Calculated properties

- Ti4BiN2S [P-6m2], neutral Ti-on-Bi antisite, 32-atom cell: r2SCAN avg. 1NN radial relaxation around the defect (+ outward, − inward) -0.015 Å, maximum change in position of a host atom 0.066 Å
- SnGe5 [P3m1], neutral Ge-on-Sn antisite (site 1 of 2), 48-atom cell: r2SCAN avg. 1NN radial relaxation around the defect (+ outward, − inward) -0.123 Å, maximum change in position of a host atom 0.138 Å
- La$_2$GeMoO$_8$ [#82], neutral vacancy on the molybdenum sublattice (V$_\text{Mo}$), periodic cell with 48 atoms: r2SCAN avg. 1NN radial relaxation around the defect (+ outward, − inward) 0.149 Å, maximum change in position of a host atom 0.405 Å
- Sn$_4$S$_3$Se$_4$Te [#160], neutral antisite tellurium on the tin sublattice (Te$_\text{Sn}$) (next to 3 S and 3 Se), periodic cell with 24 atoms: r2SCAN avg. 1NN radial relaxation around the defect (+ outward, − inward) 0.092 Å, maximum change in position of a host atom 0.102 Å
- HgZn$_3$S$_4$ (mercury zinc sulfide) [#160], neutral vacancy on the sulfur sublattice (V$_\text{S}$) (site 4 of 8), periodic cell with 48 atoms: HSE06 avg. 1NN radial relaxation around the defect (+ outward, − inward) -0.198 Å, maximum change in position of a host atom 0.564 Å
- intermetallic BaSr [#194], neutral vacancy on the barium sublattice (V$_\text{Ba}$), periodic cell with 36 atoms: r2SCAN avg. 1NN radial relaxation around the defect (+ outward, − inward) -0.039 Å, maximum change in position of a host atom 0.064 Å
- BaAg$_8$Te$_6$ (barium silver telluride) [#148], neutral vacancy on the silver sublattice (V$_\text{Ag}$) (11-fold site), periodic cell with 30 atoms: PBEsol avg. 1NN radial relaxation around the defect (+ outward, − inward) 0.011 Å, maximum change in position of a host atom 0.513 Å
- intermetallic Pt$_4$Pd$_5$In$_4$ [#2], neutral vacancy on the palladium sublattice (V$_\text{Pd}$) (site 3 of 3), periodic cell with 26 atoms: r2SCAN avg. 1NN radial relaxation around the defect (+ outward, − inward) -0.030 Å, maximum change in position of a host atom 0.099 Å
- Mg$_3$Cd$_2$HgTe$_6$ (magnesium cadmium mercury telluride) [#156], neutral antisite cadmium on the mercury sublattice (Cd$_\text{Hg}$), periodic cell with 48 atoms: r2SCAN avg. 1NN radial relaxation around the defect (+ outward, − inward) -0.007 Å, maximum change in position of a host atom 0.008 Å
- intermetallic Ca$_2$MgZn$_4$Al$_3$ [#115], neutral vacancy on the zinc sublattice (V$_\text{Zn}$) (site 2 of 3), periodic cell with 30 atoms: r2SCAN avg. 1NN radial relaxation around the defect (+ outward, − inward) -0.678 Å, maximum change in position of a host atom 0.680 Å
- intermetallic AgGa$_4$Al$_3$ [#2], neutral vacancy on the aluminum sublattice (V$_\text{Al}$) (12-fold site), periodic cell with 32 atoms: PBEsol avg. 1NN radial relaxation around the defect (+ outward, − inward) -0.063 Å, maximum change in position of a host atom 0.189 Å
- intermetallic BaAg$_2$Al$_2$ [#129], neutral vacancy on the silver sublattice (V$_\text{Ag}$) (4-fold site), periodic cell with 30 atoms: r2SCAN avg. 1NN radial relaxation around the defect (+ outward, − inward) -0.645 Å, maximum change in position of a host atom 2.254 Å
- intermetallic Fe$_4$Pt$_3$Ni$_5$ [#38], neutral vacancy on the platinum sublattice (V$_\text{Pt}$) (next to 6 Fe and 6 Ni), periodic cell with 24 atoms: r2SCAN avg. 1NN radial relaxation around the defect (+ outward, − inward) -0.040 Å, maximum change in position of a host atom 0.059 Å
- Ba$_3$ScFe$_2$O$_9$ (barium scandium iron oxide) [#164], neutral vacancy on the oxygen sublattice (V$_\text{O}$) (next to 1 Fe), periodic cell with 30 atoms: r2SCAN avg. 1NN radial relaxation around the defect (+ outward, − inward) 0.223 Å, maximum change in position of a host atom 0.229 Å
- Pb$_4$SSe$_2$Te [#2], neutral antisite tellurium on the sulfur sublattice (Te$_\text{S}$), periodic cell with 32 atoms: r2SCAN avg. 1NN radial relaxation around the defect (+ outward, − inward) 0.154 Å, maximum change in position of a host atom 0.173 Å
- Al$_2$B$_4$N$_5$As [#146], neutral vacancy on the nitrogen sublattice (V$_\text{N}$) (site 2 of 3), periodic cell with 48 atoms: HSE06 (remark: doubtful: the result may have an error that comes from the set-up or the analysis) avg. 1NN radial relaxation around the defect (+ outward, − inward) -0.252 Å